{"compound": "Sc3GaO6", "space_group": "Cmc21", "system": "neutral Ga vacancy, 40-atom cell", "method": "DFT (r2SCAN)", "theoretical largest E_g near the Fermi energy [eV]": 3.382, "theoretical occupied-unoccupied gap [eV]": 0.761}
{"compound": "orthorhombic Ca2ZnGa4Al3", "space_group": "C222, orthorhombic", "method": "DFT (r2SCAN)", "DOS within ~0.4 eV of E_F [states/eV per atom]": 0.205}
{"compound": "tetragonal V4AgTe8", "space_group": "I-4m2, tetragonal", "system": "neutral Ag on the Te site (Ag_Te) (4-fold site), 26-atom cell", "method": "DFT (r2SCAN)", "average outward relaxation of the first-neighbor shell around the defect [Å]": 0.035, "max. displacement of host atoms [Å]": 0.181}
{"compound": "trigonal Nb3MoCu2Al6", "space_group": "P3m1, trigonal", "method": "hybrid DFT (HSE06)", "remark": "doubtful: it includes the strain energy of another functional's geometry", "formation energy per atom [eV per atom]": -0.43}
{"compound": "orthorhombic Ti3Fe2Ru4Si3", "space_group": "Imm2, orthorhombic", "method": "hybrid DFT (HSE06)", "remark": "doubtful: it includes the strain energy of another functional's geometry", "energy of mixing ΔE_mix (reference states: TiFe2Si and TiRu2Si, both in space group Fm-3m) [meV/atom]": 26.05}
{"compound": "cubic ScAuAgGa", "space_group": "F-43m, cubic", "system": "(110) surface, 4.6 Å film", "method": "r2SCAN+SOC", "work function φ [eV]": 4.10}
{"compound": "trigonal SnSi3C2Ge2", "space_group": "P3m1, trigonal", "system": "(11-20) surface, 9.0 Å film", "method": "DFT (r2SCAN)", "surface energy γ [J m-2]": 0.81}
{"compound": "monoclinic Au2ClF3", "space_group": "C2, monoclinic", "method": "rVV10", "theoretical band gap E_g [eV]": 0.00}
{"compound": "monoclinic Al6Te7Se", "space_group": "Pm, monoclinic", "method": "rev-vdW-DF2", "average volume per atom [Å³ per atom]": 26.5}
{"compound": "Ru4Ni3PtAl8", "space_group": "I4/mmm", "method": "r2SCAN-L", "DOS within ~0.4 eV of E_F [states/eV per atom]": 0.251}
{"compound": "monoclinic Rb2NaInI4", "space_group": "P2/m, monoclinic", "system": "Zn-for-In substitution (Zn_In), 1 in 4", "method": "r2SCAN+D4", "remark": "doubtful: it includes the strain energy of another functional's geometry", "ΔE_sub [eV]": 1.50}
{"compound": "tetragonal LiSrBi", "space_group": "P4/nmm, tetragonal", "system": "(100) surface, 12.0 Å film", "method": "hybrid DFT (HSE06)", "theoretical band gap E_g [eV]": 0.71}
{"compound": "tetragonal Pt2Si", "system": "In-for-Pt substitution (In_Pt), 1 in 16", "method": "DFT (r2SCAN)", "a-axis length [Å]": 3.950, "c lattice constant [Å]": 6.072, "mean dopant–neighbour distance over the 10 closest atoms [Å]": 2.763, "per-atom volume change ΔV/V_0 [%]": 2.197}
{"compound": "Cd3Zn2SeTe4", "space_group": "Imm2", "system": "(010) surface, 6.6 Å film", "method": "hybrid DFT (HSE06)", "E_vac − E_VBM [eV]": 5.60}
{"compound": "trigonal TaSnSSe3", "space_group": "P3m1, trigonal", "method": "r2SCAN+D3(BJ)", "DOS within ~0.4 eV of E_F [states/eV per atom]": 0.315}
{"compound": "tetragonal Nb2In", "space_group": "I4/mmm, tetragonal", "method": "HISS", "DOS within ~0.4 eV of E_F [states/eV per atom]": 0.542}